SrRuO3 (space group Pnma), (001) surface, 5.5 Å film / DFT-PBEsol / E_vac − E_F: 4.28 eV; vs observed: SrRuO3 (Pnma): work function = 5.3 eV